DFT results

Crystal & Space group & Case & Theory & Average electron effective mass [m_0] \\
\hline
Ga3AlN4 & P3m1 & +1.6% uniaxial strain along [0001], other dimensions held & DFT-PBEsol & 0.20 \\
HfSi$_4$C$_5$ & I-4, #82 & - & GLLB-SC & 0.93 \\
Hf$_2$SnGeO$_8$ & Immm, #71 & -2.4% biaxial strain in the (001) plane & DFT-PBE & 0.36 \\
Ba$_3$S$_2$Se & P-6m2, #187 & - & DFT (LDA) & 0.60 \\
lead zinc telluride PbZnTe$_2$ & P-6m2, #187 & - & PBE+D3(BJ) & 0.10 \\
ZrSSe & - & nanosheet, +2% biaxial strain in its plane & GFN1-xTB (tight binding) & 1.21 \\
In2GaAlS5O & Cm & -3.6% uniaxial strain along [010] & mBJ & 0.26 \\
cesium niobium tungsten oxide CsNbWO$_6$ & Imma, #74 & +4.5% biaxial strain in the (100) plane, other dimensions held & DFT-r2SCAN & 0.84 \\
BiSbSe$_2$Te & R3m, #160 & - & MS2 & 0.13 \\
potassium tantalum niobium oxide K$_3$TaNb$_2$O$_9$ & Cm, #8 & +2% biaxial strain in the (001) plane & DFT-PBE & 0.51 \\
lithium silver gold hydride Li$_3$AgAuH$_5$ & Imm2, #44 & - & PBE+D3(BJ) & 0.41 \\
Ga2Al3Sb5 & Cm & -4.5% biaxial strain in the (001) plane & PBEsol+D3 & 0.14 \\